{"compound": "H absorbed interstitially just under the (100) surface of Cu", "system": "H adlayer at 10.2 at./nm² (6 at./cell), most weakly held atom buried at its energetically preferred site no more than 2.15 Å down, rest of the layer still on the surface", "method": "rev-vdW-DF2", "remark": "a host atom moved far off its site; metastable, as a structure with another adatom moved lies lower", "vibrational wavenumber of H in the frozen host (lowest of its three modes) [cm⁻¹]": 470, "middle of the three vibrational frequencies of H (host atoms fixed) [cm⁻¹]": 721, "frequency ν of the stiffest of the three localized H modes with the host held fixed [cm⁻¹]": 1257}
{"compound": "transition state for diffusion of H into the Si/Ti-terminated C54-TiSi2(131) surface", "system": "axes a < b < c, the most weakly bound atom of an adsorbed layer of 9.5 H atoms/nm² (7 per cell), with the others left on the surface, between its most stable site on the surface and that up to 2.15 Å deep", "method": "rev-vdW-DF2", "wavenumber ν̃ of the lower of two localised H modes across the path in a static lattice [cm⁻¹]": 920, "frozen-host vibration frequency of the hydrogen atom for the harder of its two modes transverse to the path [cm⁻¹]": 1434}